Simulation summary

We ran DFT-r2SCAN on wurtzite AlN with Sc on 25% of the cation sites, with the dopants confined to every second basal plane (stress-free, Al36Sc12N48 cell, uniform polarization reversal through the layered hexagonal structure) and found that its spontaneous polarization (half the charge switched along c) is 119.8 μC/cm². We ran DFT-PBEsol on w-Al₀.₆₇Sc₀.₃₃N:Ga with Ga at 8.33% of cation sites ((0001) film at +2% biaxial strain, one quasi-random Al28Sc16Ga4N48 cell, uniform polarization reversal through the layered hexagonal structure) and found that its spontaneous polarization (half the charge switched along c) is 93.7 μC/cm². When w-GaN:Gd with Gd at 25% of cation sites (stress-free, one quasi-random Ga36Gd12N48 cell, uniform polarization reversal through the layered hexagonal structure) is calculated with DFT-PBEsol, the spontaneous polarization (half the charge switched along c) is 113.7 μC/cm². When w-AlN:Sc with Sc at 33.3% of cation sites ((0001) film at +3% biaxial strain, one quasi-random Al32Sc16N48 cell, uniform polarization reversal through the layered hexagonal structure) is calculated with DFT-PBEsol, the spontaneous polarization (half the charge switched along c) is 79.5 μC/cm². When w-AlN:Gd with Gd at 16.7% of cation sites ((0001) film at 0% biaxial strain, one quasi-random Al40Gd8N48 cell, uniform polarization reversal through the layered hexagonal structure) is calculated with r2SCAN+rVV10, the spontaneous polarization (half the charge switched along c) is 121.3 μC/cm², the mean travel of the anions relative to the cations is 1.172 Å and the effective charge of an anion over its travel is -2.98 e.